Calculated properties

1. As_Si at the CoSi(001)/Si(001) interface, 1.35×10¹⁴ per cm²: DFT-HSE06 (remark: a nearly equal site gives another shift; the contact is strongly strained; an idealized interface; the same calculation in r2SCAN failed its lab check) relative energy when substituting for Si in the bulk-like region of Si (main interface site = 0) 0.91 eV, dopant energy on the Si lattice site in the third Si atomic layer from the interface, relative to the primary interface site 0.25 eV, solute energy relative to the main interface site (Si site, second atomic layer on the Si side) 0.05 eV, energy on the substitutional site in the first atomic layer of Si relative to the main interface site 0.00 eV, site energy when replacing silicon in the interior of CoSi, with the main interface site taken as zero 1.90 eV
2. substitutional C on the As site at the Au(001)/GaAs(001) interface, 1.56×10¹⁴ per cm²: DFT-r2SCAN (remark: an idealized interface; this method failed its lab check on Si and Ge) site energy when replacing arsenic in the interior of GaAs, with the main interface site taken as zero 0.51 eV, E(As site, 8th atomic layer of GaAs) − E(main interface site) 0.42 eV, energy with respect to the main interfacial site when substituting for arsenic in the fourth atomic layer of GaAs 0.13 eV, energy for As-site substitution in the second GaAs atomic layer with respect to the main interfacial site 0.00 eV
3. CoSi2(001)//Si0.5Ge0.5(001) interface, Se on Ge/Si site, 1.62×10¹⁴ per cm²: DFT-r2SCAN (remark: the contact is strongly strained; a lone dopant may differ; an idealized interface; this method failed its lab check) energy for Si-site substitution in the second CoSi2 atomic layer with respect to the main interfacial site 0.40 eV, site energy when replacing cobalt in the interior of CoSi2, with the main interface site taken as zero 1.07 eV, site energy when replacing silicon in the interior of CoSi2, with the main interface site taken as zero 1.13 eV
4. interfacial S_Ge or S_Si defect in the Si0.75Ge0.25/Si(001) heterostructure, 1.69×10¹⁴ per cm²: DFT-r2SCAN (remark: the alloy is an ordered stand-in) relative energy when substituting for Si in the bulk-like region of Si (main interface site = 0) 0.06 eV, energy change on moving the solute from the main interface site to a substitutional site in the 6th Si atomic layer 0.06 eV, dopant energy on the Si lattice site in the third Si atomic layer from the interface, relative to the primary interface site 0.05 eV, solute energy relative to the main interface site (Si site, second atomic layer on the Si side) 0.05 eV, energy on the substitutional site in the first atomic layer of Si relative to the main interface site 0.11 eV, impurity energy on the Si sublattice in the first atomic plane of Si0.75Ge0.25, referenced to the principal interfacial site 0.05 eV